First-principles data

At the HSE12s level, tetragonal Pd9Ta2Mg (space group P4/mmm, #123) shows a density of states within about 0.4 eV of the Fermi energy of 0.371 states/eV per atom. According to r²SCAN+D3(BJ)+SOC, a neutral Sc monovacancy (next to 4 Ga and 4 Zn) in tetragonal GaZn2Sc3 (space group P4/mmm, #123) (24-atom cell) has a density of states within about 0.4 eV of the Fermi energy of 0.700 states/eV per atom. According to HSE, Ag replacing Pt (next to 1 Mg and 11 Pt) in tetragonal Pt8Mg (space group I4/mmm, #139) (1 in 24) has a density of states within about 0.4 eV of the Fermi energy of 0.707 states/eV per atom. At the r²SCAN+SOC level, orthorhombic Nb5TaAs3P3 (space group Imm2, #44) shows a density of states within about 0.4 eV of the Fermi energy of 0.237 states/eV per atom. At the r²SCAN level, Mo replacing Ti in hexagonal Ti3Se4 (space group P63/m, #176) (1 in 12) (remark: doubtful: the average over energy may be far from the value at the Fermi level itself, and can even change the other way) shows a density of states within about 0.4 eV of the Fermi energy of 0.594 states/eV per atom. According to TM, Pb replacing Ti (site 3 of 3) in rhombohedral Ti5Hf2N7 (space group R-3m, #166) (6.67% Pb) has a density of states within about 0.4 eV of the Fermi energy of 0.382 states/eV per atom. According to GGA-PBEsol, a neutral Ag-on-Al antisite defect in rhombohedral AlAg6 (space group R-3, #148) (28-atom cell) has a density of states within about 0.4 eV of the Fermi energy of 0.276 states/eV per atom. At the LAK level, orthorhombic Ni2KTe2 (space group Fmmm, #69) shows a density of states within about 0.4 eV of the Fermi energy of 0.971 states/eV per atom. According to HISS, Mo2Re2S5Te3 (space group Pm) has a density of states within about 0.4 eV of the Fermi energy of 0.305 states/eV per atom. At the r²SCAN level, a neutral Sc monovacancy in cubic In2Sc6O (space group Fm-3m, #225) (36-atom cell) shows a density of states within about 0.4 eV of the Fermi energy of 0.979 states/eV per atom. At the LDA level, NbFe (space group Pm-3m) shows a density of states within about 0.4 eV of the Fermi energy of 1.088 states/eV per atom, a spin polarisation near the Fermi level of 43.41 % and a largest local magnetic moment (spin contribution) of 1.098 μB. According to r²SCAN+SOC, a neutral Mg vacancy (11-fold site) in Mg4Au2Sn (space group R-3m) (28-atom cell) has a density of states within about 0.4 eV of the Fermi energy of 0.335 states/eV per atom. According to HSE03, a neutral Al-on-Pt antisite defect (site 1 of 2) in tetragonal Al10Cu2Pt3 (space group I4/mmm, #139) (30-atom cell) has a density of states within about 0.4 eV of the Fermi energy of 0.295 states/eV per atom. At the GGA-PBEsol level, Si substituting for Sn in AuSnSb2 (space group I-42d) (1 in 8) shows a density of states within about 0.4 eV of the Fermi energy of 0.434 states/eV per atom. According to GGA-PBEsol, Zn replacing Cu (next to 2 Co, 6 Cu and 4 Ni) in monoclinic Cu2NiCo (space group P2/m, #10) (25% Zn) has a density of states within about 0.4 eV of the Fermi energy of 0.940 states/eV per atom, a spin polarisation near the Fermi level of -49.75 %, a net μ_spin per cell of 3.377 μB and a largest local magnetic moment (spin contribution) of 1.524 μB. According to r²SCAN+SOC, tetragonal In9Y2Mg (space group P4/mmm, #123) has a density of states within about 0.4 eV of the Fermi energy of 0.422 states/eV per atom. According to LDA, orthorhombic SnGe7 (space group Imm2, #44) has a density of states within about 0.4 eV of the Fermi energy of 0.088 states/eV per atom. According to HSEsol, Co substituting for Ni in Hf3NiSi3 (space group C2/m) (1 in 6) has a density of states within about 0.4 eV of the Fermi energy of 0.327 states/eV per atom. At the HSE03 level, S replacing Se (site 5 of 7) in monoclinic ScY4Se7 (space group Cm, #8) (1 in 21) shows a density of states within about 0.4 eV of the Fermi energy of 0.164 states/eV per atom. At the revTPSS level, rhombohedral V7Nb7Ta7C13P (space group R3, #146) shows a density of states within about 0.4 eV of the Fermi energy of 0.478 states/eV per atom. According to HSE, a neutral Ta vacancy (site 2 of 3) in Ta4NbVN6 (space group P-6) (36-atom cell) has a density of states within about 0.4 eV of the Fermi energy of 0.162 states/eV per atom. At the rev-vdW-DF2 level, Zn replacing Al in tetragonal AlLa2Mg (space group P4/mmm, #123) (1 in 8) shows a density of states within about 0.4 eV of the Fermi energy of 0.897 states/eV per atom. At the GGA-PBEsol level, Al replacing Fe in trigonal Fe2Si3 (space group P-3m1, #164) (1 in 18) shows a density of states within about 0.4 eV of the Fermi energy of 0.531 states/eV per atom. According to r²SCAN, a neutral Ti-on-Zr antisite defect in trigonal SnTiZr (space group P31m, #157) (27-atom cell) has a density of states within about 0.4 eV of the Fermi energy of 0.722 states/eV per atom. At the GGA-PBEsol level, a neutral Ni monovacancy (4-fold site) in tetragonal Ni3PtSr2Sb4 (space group P-4m2, #115) (30-atom cell) shows a density of states within about 0.4 eV of the Fermi energy of 0.526 states/eV per atom. According to LDA, Li replacing Cu (next to 4 Ag and 8 Al) in orthorhombic Al12Cu3Ag (space group Fmmm, #69) (1 in 6) has a density of states within about 0.4 eV of the Fermi energy of 0.293 states/eV per atom. According to GGA-PBEsol, a neutral B interstitial in Ti6NO2 (space group P-31m) (27-atom cell) has a density of states within about 0.4 eV of the Fermi energy of 0.556 states/eV per atom. At the rVV10 level, hexagonal InMg3 (space group P63/mmc, #194) shows a density of states within about 0.4 eV of the Fermi energy of 0.440 states/eV per atom. According to BEEF-vdW, a neutral Ga-on-N antisite (site 1 of 2) in Hf5Ga2N3 (space group R-3m) (40-atom cell) has a density of states within about 0.4 eV of the Fermi energy of 0.361 states/eV per atom. According to r²SCAN, Re replacing Ta (site 3 of 3) in hexagonal tantalum diselenide (space group P-6m2, #187) (1 in 12) has a density of states within about 0.4 eV of the Fermi energy of 0.584 states/eV per atom. At the r²SCAN+rVV10 level, hexagonal AlCo3Nb2 (space group P63/mmc, #194) shows a density of states within about 0.4 eV of the Fermi energy of 1.182 states/eV per atom. According to SG4, a neutral Ag monovacancy (site 7 of 7) in orthorhombic SnGaAg14 (space group Amm2, #38) (32-atom cell) has a density of states within about 0.4 eV of the Fermi energy of 0.294 states/eV per atom.